DFT results

formula; space group; case; theory; density of states N(E) averaged over approximately EF ± 0.4 eV [states/eV per atom]
SrAuP; No. 71; point defect S(P), 1 in 8; HSE06; 0.105